{"compound": "gas-phase reaction Co(EtCp)2 + HF → Co(EtCp)F + EtCpH", "method": "ωB97M(2)//PBE0-D3(BJ)", "remark": "not checked against measurements; the saddle lies below the separated products; far from the other functionals; a ground state's spin is unsure; the products need a change of spin; the barrier from the reactants' complex may be much higher", "HTS − ΣH(separated reactants) at 298 K, one step [kJ mol⁻¹]": 138.7}
{"compound": "Si(100)-(2×1), with one OH and one H on each dimer, and every OH on the same side of the row", "system": "C atom (bonded to 3 H and C; one of 2 alike) of intact adsorbed AlMe2(OiPr), coverage 0.85 per nm²", "method": "r²SCAN+rVV10", "carbon–hydrogen bond length [angstrom]": 1.09, "d_C-C [angstrom]": 1.52, "height relative to the topmost heavy atom of the surface before adsorption [angstrom]": 2.6}
{"compound": "freestanding Ga2O3 membrane with (010) faces and 10 cation layers, taken from the β polymorph (C2/m)", "system": "ε∥ = -2% (biaxial), both faces clean, (hkl) in the 12.2 × 3.0 × 5.8 Å setting", "method": "r²SCAN+rVV10", "remark": "not checked against measurements", "cation layer 1 effective coordination number (layers numbered from the surface, mean of top and bottom)": 3.6, "cation layer 2 effective coordination number (layers numbered from the surface, mean of top and bottom)": 4.3, "cation layer 3 effective coordination number (layers numbered from the surface, mean of top and bottom)": 4.8, "cation layer 4 effective coordination number (layers numbered from the surface, mean of top and bottom)": 4.9, "cation layer 5 effective coordination number (layers numbered from the surface, mean of top and bottom)": 4.9}
{"compound": "cubic AlRu", "space_group": "Pm-3m", "system": "W randomly substituted for Al, c = 2.8/100 per lattice site, or 6% relative to Al sites only", "method": "DFT (PBEsol)", "typical dNN(W–W) [angstrom]": 4.72, "typical shortest W–Al distance for each W atom [angstrom]": 2.97, "typical shortest W–Ru distance for each W atom [angstrom]": 2.57, "typical dNN(Al–Al) [angstrom]": 2.96, "typical shortest Al–Ru distance for each Al atom [angstrom]": 2.57, "typical dNN(Ru–Ru) [angstrom]": 2.97}
{"compound": "wurtzite GaN", "space_group": "P63mc", "system": "Mn on Ga's site, charge +2, spin 1, about C3v symmetry, nucleus: Ga with 4 N at 1.94 to 1.97 Å, 6.08 Å from the atom with the most spin, mean of 6 alike", "method": "HSE06 hybrid DFT", "remark": "the isotropic part lacks core polarization", "smallest-magnitude principal value of the ⁶⁹Ga hyperfine tensor [MHz]": 1.34, "⁶⁹Ga A-tensor eigenvalue of intermediate magnitude [MHz]": 1.36, "⁶⁹Ga A-tensor eigenvalue of largest magnitude [MHz]": 1.55}
{"compound": "amorphous 3:1:1 indium-gallium-zinc oxide", "system": "O atom (bonded to 3 In and 1 Ga; 2.81 Å from the defect) at an O vacancy (charge 0; the missing O was bonded to 3 In and 1 Ga; nearest metals In at 1.7 Å, Ga at 1.7 Å, In at 2.6 Å, In at 2.8 Å and In at 3.5 Å)", "method": "LAK on r²SCAN geometries", "remark": "such values missed their lab check; a learned potential made the glass", "¹⁷O C_Q [MHz]": -2.61}
{"compound": "single Re atom on free-standing graphene with a six-atom vacancy (one ring removed) whose 6 edge atoms are each terminated by one F", "method": "rev-vdW-DF2 on r²SCAN+rVV10 geometries", "remark": "the same calculation in r2SCAN+rVV10 missed its lab check; a second code binds it more weakly", "ETS − E_free atom for penetration through the sheet [eV]": 0.44}
{"compound": "quartz (SiO2)", "space_group": "P3_221", "system": "interstitial Ag, overall spin moment 1 μB when the defect charge is 0, 0 μB when it is -1, metastable arrangement when it is 0", "method": "DD-r²SCAN", "remark": "one charge is never the lowest (negative U); such values missed their lab check", "Franck–Condon shift dFC in charge state 0, from the geometry of charge state -1 [eV]": 1.20, "Huang–Rhys factor in charge state 0, starting from the geometry of charge state -1": 29, "effective phonon energy ħΩ in charge state 0, along the 0/-1 configuration coordinate [meV]": 32, "Franck–Condon shift dFC in charge state -1, from the geometry of charge state 0 [eV]": 1.32, "Huang–Rhys factor in charge state -1, starting from the geometry of charge state 0": 30, "effective phonon energy ħΩ in charge state -1, along the 0/-1 configuration coordinate [meV]": 36}
{"compound": "organosilica glass (SiCOH) with equimolar CH3 and Si (model composition Si22C22O33H66)", "system": "one NH3 molecule, guest stationary in the most stable position of one cell, its centre 2.51 Å from the nearest atom of the empty glass, nearest guest–host pair H–O at 2.35 Å", "method": "r²SCAN+rVV10", "remark": "the glass is a bond-switching model", "7th largest harmonic wavenumber of the guest species with the host immobilized [cm-1]": 330, "8th largest harmonic wavenumber of the guest species with the host immobilized [cm-1]": 250, "9th largest harmonic wavenumber of the guest species with the host immobilized [cm-1]": 220, "10th largest harmonic wavenumber of the guest species with the host immobilized [cm-1]": 130, "11th largest harmonic wavenumber of the guest species with the host immobilized [cm-1]": 100, "12th largest harmonic wavenumber of the guest species with the host immobilized [cm-1]": 90}
{"compound": "m-phase ZrO2 (P21/c) containing scandium at 6.25% and vanadium at 6.25% of all cations", "system": "zero external stress, random alloy modelled by one Zr28Sc2V2O64 SQS", "method": "DFT-LDA", "remark": "not checked against measurements", "short lattice constant of the pseudocubic cell [angstrom]": 5.050, "intermediate edge length of the pseudocubic cell [angstrom]": 5.153, "longest pseudocubic lattice constant [angstrom]": 5.225}
{"compound": "Ir(111), with a quarter layer of O in fcc hollows (2×2)", "system": "surface Ir atom (bonded to 9 Ir, and to C and Mo of the adsorbate; 1.0 Å below the adsorbate-free surface's top heavy atom; one of 3 alike) beside reacted Mo(CO)6 (split into C5MoO5 (on Ir and O) and CO (on Ir)), coverage 0.98 per nm²", "method": "r²SCAN ΔSCF on r²SCAN+rVV10 geometries", "remark": "its lab check passed, but had no case like this; other products may be lower", "Ir 4f7/2 binding energy (referenced to the Fermi level, calibrated to one measured line) [eV]": 60.69, "Ir 4f7/2 binding energy shift relative to the substrate peak [eV]": -0.12, "Ir 4f7/2 core-level shift excluding final-state screening, relative to the same line of the substrate [eV]": -0.33, "final-state contribution to the Ir 4f7/2 core-level shift relative to the substrate peak [eV]": 0.21}
{"compound": "homogeneous gas reaction in which Si(CH3)4 and AlH3 swap ligands to yield SiH(CH3)3 and AlH2(CH3)", "method": "ωB97X-D3(BJ)", "Si-H distance (new bond, first product) [angstrom]": 1.49, "Mayer bond order of the new Si-H bond in the first product": 0.94, "q_Si (Hirshfeld, product 1) [e]": 0.36, "d(Al–C) of the new bond in the second product [angstrom]": 1.95, "second-product Mayer bond order for the newly created Al–C bond": 1.07, "Hirshfeld atomic charge of Al in the second reaction product [e]": 0.52}
{"compound": "amorphous 2:1:2 indium-gallium-zinc oxide", "system": "In atom (with a share of the trapped electrons; neighbours O at 2.16, 2.18, 2.32 and 2.36 Å; nearest metal In at 2.90 Å; 5.51 Å from the defect) at interstitial H (charge -1; as a hydroxyl; nearest metals In at 2.6 Å, In at 2.6 Å, Zn at 2.7 Å, Zn at 2.8 Å and Zn at 3.0 Å)", "method": "LAK on r²SCAN geometries", "remark": "such values missed their lab check, which had only other elements; a learned potential made the glass; it may ionize in a larger cell; metals trap two of the electrons, and in HSE06 such forms are almost never as stable as charge +1; includes a lasting rearrangement of the glass", "C_Q (e²qQ/h) of ¹¹⁵In [MHz]": 171, "asymmetry ηQ of the quadrupole coupling tensor": 0.77}
{"compound": "diamond (C)", "system": "substitutional Cu impurity, uncharged, 3 unpaired e⁻", "method": "PBEsol (partly with r²SCAN force constants) + T-matrix", "remark": "not checked against measurements; leaves out scattering by the defect's spin or reorientation; from a small supercell, whose images affect the defect strongly", "phonon-scattering resonance frequency f_res [THz]": 7.0}
{"compound": "amorphous GaF3 (a-GaF3)", "system": "reaction Ga* + 3 F* + 2 Al(CH3)3(g) → Ga vacancy + GaF(CH3)2(g) + 2 AlF(CH3)2(g) at a top Ga atom (originally bonded to 5 F), periodic surface cell, 1.39 nm² in area", "method": "rev-vdW-DF2//r²SCAN+rVV10", "remark": "r2SCAN+rVV10 missed its lab check on which materials etch; one site of one small amorphous model", "ΔE_overall per atom removed [eV]": -0.27}
{"compound": "gas-phase dissociative ionization e⁻ + MoCp2Cl2 → MoCp2Cl⁺ + Cl + 2 e⁻", "method": "r²SCAN-D4//ωB97X-D3(BJ)", "remark": "not checked against measurements; a ground state's spin is unsure", "thermodynamic energy threshold E_thr at 0 K [eV]": 9.17}